Calculated properties

Calculations on BiCu₂SbSe₄ (Pmn2₁) with r2SCAN meta-GGA yield an energy of formation of -0.21 eV/atom.
With r2SCAN meta-GGA, we obtain for Hf₂C (R3̄m) an energy of formation of -0.74 eV/atom.
With r2SCAN+rVV10, we obtain for BaAlSiH (P3m1) an energy of formation of -0.56 eV/atom.
With r2SCAN+rVV10, we obtain for Sr₂GaNbO₆ (I4/mmm) an energy of formation of -3.04 eV/atom.
With r2SCAN+rVV10, we obtain for Cs₂MoBr₆ (I4/mmm) an energy of formation of -1.39 eV/atom.
Calculations on scheelite-type NaTcO₄ (I4₁/a) with r2SCAN meta-GGA yield an energy of formation of -1.78 eV/atom.
With r2SCAN+rVV10, we obtain for RaMgBiSb (P4/nmm) an energy of formation of -0.84 eV/atom.
Calculations on Nb₂MoB (Cmcm) with r2SCAN meta-GGA yield an energy of formation of -0.45 eV/atom.